{"formula": "the aqueous half-reaction [Fe(C3H4N2)(H2O)5]³⁺ + e⁻ ⇌ [Fe(C3H4N2)(H2O)5]²⁺", "case": "ligand, in any protonation state: pyrazole", "xc": "ωB97M-V/C-PCM//B3LYP-D4 with no outer waters and a literature proton hydration energy", "remark": "the same calculation in ωB97M-V/SMD missed its lab check", "standard reduction potential vs. SHE [V]": 2.34}
{"formula": "aqueous half-reaction [Cu(C₁₀H₈N₂)(H₂O)₄]²⁺ + e⁻ ⇌ [Cu(C₁₀H₈N₂)(H₂O)₂]⁺ + 2 H₂O", "case": "ligand, in any protonation state: 2,2′-bipyridine", "xc": "LC-ωPBE-D3(BJ)/SMD//B3LYP-D4 with no outer waters and a literature proton hydration energy", "remark": "the same calculation in ωB97M-V/SMD missed its lab check; the method's mean absolute error on like measurements is 0.44 V", "standard reduction potential vs. SHE [V]": 0.44}
{"formula": "the aqueous half-reaction [WOCl(OH)3(H2O)]⁻ + e⁻ ⇌ [WCl(OH)5]²⁻", "xc": "PBE0-D3(BJ)/SMD//B3LYP-D4 with no outer waters and a literature proton hydration energy", "remark": "the same calculation in ωB97M-V/SMD missed its lab check; the method's mean absolute error on like measurements is 0.38 V", "standard reduction potential vs. SHE [V]": -1.64}
{"formula": "[Ru(HO₂)₃(H₂O)₃]⁺/⁰ couple in water", "case": "ligand, in any protonation state: peroxide", "xc": "PBE0-D3(BJ)/SMD//B3LYP-D4 with no outer waters and a literature proton hydration energy", "remark": "the same calculation in ωB97M-V/SMD missed its lab check; the method's mean absolute error on like measurements is 0.38 V; a structure keeps a stray imaginary mode", "standard reduction potential vs. SHE [V]": 0.43}
{"formula": "half-reaction [PtCl(OH)₃(H₂O)₂](aq) + 2 e⁻ ⇌ [PtCl(OH)₃]²⁻(aq) + 2 H₂O", "xc": "PBE0-D3(BJ)/SMD//B3LYP-D4 with 12 explicit outer waters", "remark": "the method's mean absolute error on like measurements is 0.19 V", "standard reduction potential vs. SHE [V]": 0.56}
{"formula": "the aqueous half-reaction [TiOCl2(H2O)3] + H⁺ + e⁻ ⇌ [TiCl2(OH)(H2O)3]", "xc": "r2SCAN-D4/SMD//B3LYP-D4 with no outer waters", "remark": "the same calculation in ωB97M-V/SMD missed its lab check; the method's mean absolute error on like measurements is 0.26 V; a structure keeps a stray imaginary mode", "standard reduction potential vs. SHE [V]": -0.33}
{"formula": "aqueous one-electron redox couple [TiOF(H₂O)₄]⁺, H⁺/[TiF(OH)(H₂O)₄]⁺", "xc": "ωB97M-V/SMD//B3LYP-D4 with no outer waters", "remark": "this method missed its lab check; the method's mean absolute error on like measurements is 0.49 V", "standard reduction potential vs. SHE [V]": 0.15}
{"formula": "the aqueous half-reaction [Cu(C3H5O3)(H2O)4]⁺ + e⁻ ⇌ [Cu(C3H5O3)(H2O)2] + 2 H2O", "case": "ligand, in any protonation state: L-lactate", "xc": "ωB97M-V/C-PCM//B3LYP-D4 with no outer waters and a literature proton hydration energy", "remark": "the same calculation in ωB97M-V/SMD missed its lab check", "standard reduction potential vs. SHE [V]": 0.68}
{"formula": "aqueous half-reaction [VO2F(OH)]⁻ + H2O + e⁻ ⇌ [VOF(OH)3]²⁻", "xc": "ωB97M-V/SMD//B3LYP-D4 with 12 explicit outer waters", "remark": "the method's mean absolute error on like measurements is 0.19 V", "standard reduction potential vs. SHE [V]": 0.26}
{"formula": "electrode reaction [Cu(C₆H₈N₃O₂)(H₂O)₄]⁺ + e⁻ ⇄ [Cu(C₆H₈N₃O₂)(H₂O)] + 3H₂O (aqueous)", "case": "ligand, in any protonation state: L-histidinate", "xc": "ωB97M-V/SMD//B3LYP-D4 with 12 explicit outer waters", "remark": "the method's mean absolute error on like measurements is 0.19 V", "standard reduction potential vs. SHE [V]": -0.10}
{"formula": "half-cell reaction [Sn(HPO₄)(OH)₃(H₂O)₂]⁻ + 2 H⁺ + 2 e⁻ ⇌ [Sn(HPO₄)(OH)(H₂O)]⁻ + 3 H₂O (aqueous)", "case": "ligand, in any protonation state: phosphate", "xc": "PBE0-D3(BJ)/SMD//B3LYP-D4 with 12 explicit outer waters", "remark": "the method's mean absolute error on like measurements is 0.19 V", "standard reduction potential vs. SHE [V]": 0.19}
{"formula": "half-cell reaction [SbOF₄(OH)]²⁻(aq) + 2 H⁺(aq) + 2 e⁻ ⇌ [SbF₄(OH)]²⁻(aq) + H₂O in water", "xc": "ωB97M-V/SMD//B3LYP-D4 with 12 explicit outer waters", "remark": "the method's mean absolute error on like measurements is 0.19 V", "standard reduction potential vs. SHE [V]": 0.63}
{"formula": "half-cell reaction [Sn(C₆H₄O₂)(OH)₃(H₂O)]⁻ + 2 H⁺ + 2 e⁻ ⇌ [Sn(C₆H₄O₂)(OH)]⁻ + 3 H₂O (aqueous)", "case": "ligand, in any protonation state: catecholate", "xc": "ωB97M-V/SMD//B3LYP-D4 with no outer waters", "remark": "this method missed its lab check; the method's mean absolute error on like measurements is 0.49 V", "standard reduction potential vs. SHE [V]": 0.22}
{"formula": "electrode reaction [Ni(NH₃)₃(H₂O)₃]³⁺ + e⁻ ⇄ [Ni(NH₃)₃(H₂O)₃]²⁺ (aqueous)", "xc": "ωB97M-V/SMD//B3LYP-D4 with no outer waters and a literature proton hydration energy", "remark": "this method missed its lab check; the method's mean absolute error on like measurements is 0.49 V", "standard reduction potential vs. SHE [V]": 2.56}
{"formula": "half-reaction [Te(OH)₆](aq) + 2 e⁻ ⇌ [TeO₃]²⁻(aq) + 3 H₂O", "xc": "ωB97M-V/SMD//B3LYP-D4 with 12 explicit outer waters plus a DLPNO-CCSD(T) correction found without them", "remark": "the method's mean absolute error on like measurements is 0.08 V", "standard reduction potential vs. SHE [V]": 0.54}
{"formula": "aqueous redox couple [VOF₂(OH)(H₂O)]⁻/[VF₂(OH)₂(H₂O)₂]⁻, written as [VOF₂(OH)(H₂O)]⁻ + H₂O + H⁺ + e⁻ ⇌ [VF₂(OH)₂(H₂O)₂]⁻", "xc": "r2SCAN-D4/SMD//B3LYP-D4 with 12 explicit outer waters", "remark": "the method's mean absolute error on like measurements is 0.30 V", "standard reduction potential vs. SHE [V]": -0.16}